DFT results

When a Ga atom (bonded to 4 O; 2.06 Å from the defect) at an O vacancy (charge +2; the missing O was bonded to 1 In and 2 Ga; nearest metals Ga at 2.1 Å, In at 2.3 Å, Ga at 3.1 Å, Ga at 3.5 Å and In at 3.6 Å) in amorphous In-Ga-O with In:Ga = 1:5 is calculated with HSE06 on r²SCAN geometries (remark: such values missed their lab check; a learned potential made the glass; the sign means little, as η is near 1), the nuclear quadrupole coupling constant C_Q of ⁷¹Ga is -24.9 MHz. We ran HSE06 on r²SCAN geometries on a Ga atom (bonded to 4 O; 3.97 Å from the defect) at an O vacancy with two H 3.4 and 5.8 Å away (charge +2; as one H on metal and a hydroxyl; the missing O was bonded to 2 Ga and 1 Zn; the metals nearest to the vacant site are Ga at 1.7 Å, Ga at 2.0 Å, Zn at 2.2 Å, Ga at 3.3 Å and Zn at 3.4 Å) in amorphous Ga-Zn-O with Ga:Zn = 2:1 (remark: such values missed their lab check; a learned potential made the glass; includes a lasting rearrangement of the glass) and found that its nuclear quadrupole coupling constant C_Q of ⁷¹Ga is 18.6 MHz.